First-principles data

Formula; Space group; Functional; Result
TiRhAl; P-62m, hexagonal; DFT (r2SCAN); "second-order elastic constant C11 281 GPa; second-order elastic constant C12 168 GPa; second-order elastic constant C13 106 GPa; second-order elastic constant C33 249 GPa; second-order elastic constant C44 78.0 GPa"
LuSn₂; Cmcm, orthorhombic; DFT (r2SCAN); "second-order elastic constant C11 113 GPa; second-order elastic constant C12 41.3 GPa; second-order elastic constant C13 61.9 GPa; second-order elastic constant C22 91.4 GPa; second-order elastic constant C23 37.5 GPa; second-order elastic constant C33 124 GPa"